Task: estimate the AM05 result for a sheet of HfTiTeSe3 (remark: doubtful: it includes the strain energy of another functional's geometry).
Answer: alloy formation energy referenced to the corresponding HfTiSe4 and HfTiTe4 sheets 2.781 meV atom⁻¹